Computed values

fergusonite YNbO4, Sn_Nb center, 1/4 substitution | r2SCAN | substitution energy E_sub: 6.84 eV
tetragonal FePdP(100) slab (space group No. 129), 5.4 Å thick layer | r2SCAN | near-Fermi-level density of states (DOS, window half-width ≈ 0.2 eV): 0.545 states/eV per atom | degree of spin polarisation around EF: -16.19 % | maximum spin magnetic moment on a single atom: 2.591 μB
α-Zn3V2O8, Pb_V center, 1/4 substitution | r2SCAN | a-axis length: 6.094 angstrom | lattice constant b: 11.75 angstrom | cell length c: 8.373 angstrom | mean dopant–neighbour distance over the 4 closest atoms: 2.072 angstrom | relative change in volume per atom: 4.147 %
tetragonal La2SbO2 (space group No. 139) | PET-MAD-S 1.6 (machine-learned potential) | cell volume per atom: 22.8 Å³/atom